Computed values

When MgZnBe2Se4 in I-4 is calculated with r²SCAN+rVV10, the heat of formation is -1.01 eV per atom.

When (NH4)3Ti4O6F7 in C2 is calculated with r²SCAN+rVV10, the theoretical bandgap is 2.31 eV.

We ran DD-r²SCANH with spin-orbit coupling on CdIn2GeN4 in I-42m and found that its theoretical bandgap is 1.27 eV.

When Pb2WO5 in Cc is calculated with r²SCAN+rVV10, the density is 9.60 g/cm³, the formation energy with respect to competing phases is 11 meV per atom and the cohesive energy Ec is 5.50 eV per atom.

When the (110) face of Al2CO (aluminum monoxycarbide) in Pna21 is calculated with r²SCAN (remark: may be polar), the surface energy σ is 1.94 J/m2.

When RbLaZrO4 in P-421m is calculated with r²SCAN, the net spin moment is 0.00 μB per atom.

When Pb12O17 in P2/m is calculated with PBEsol, the density is 9.10 g/cm³ and the formation energy with respect to competing phases is 8 meV per atom.

We ran r²SCAN on CoRuAlSi in P4/nmm and found that its heat of formation is -0.62 eV per atom.

We ran r²SCAN+rVV10 on BaSb2P in C2/m and found that its bulk modulus is 36 GPa.

When YZrOs4 in P63mc is calculated with r²SCAN, the heat of formation is -0.36 eV per atom.

When SrCuF4 in Pnma is calculated with r²SCAN+rVV10, the maximum local magnetic moment is 0.75 Bohr magnetons, the Js is 0.00 T and the min(E_non-FM) − EFM is -5 meV per magnetic atom.

We ran r²SCAN on HfTiCN in P4/nmm and found that its atomic volume is 11.1 Å³/atom.